Calculated properties

DFT-HSE06 predicts that FeTlRbBr₄ (P2₁, No. 4) has a sizes of the largest moments within atomic spheres (Fe) of 3.52 μB. DFT-r2SCAN gives Sc2Pd7Au3 (Fmmm) an electrons per atom (filled shells, Sc 3d) of 1.7, a band centre from the Fermi level (filled shells, Sc 3d) of -2.82 eV, an electrons per atom (filled shells, Pd 4d) of 9.4, a band centre from the Fermi level (filled shells, Pd 4d) of -2.55 eV, an electrons per atom (filled shells, Au 5d) of 9.7 and a band centre from the Fermi level (filled shells, Au 5d) of -4.52 eV.